DFT results

* Rb2Se3 (Cmc21), gap: G0W0, wavelength: 480, thickness: 500: r²SCAN+rVV10 with independent particles and G0W0's gap, at long wavelengths long-wave refractive index by independent particles 2.18, long-wave birefringence by independent particles 0.566
* KPd3Br7 (R3), gap: HSE06, wavelength: 589, thickness: 500: r²SCAN+rVV10 with independent particles and HSE06's gap, at long wavelengths long-wave refractive index by independent particles 2.53, long-wave birefringence by independent particles 0.116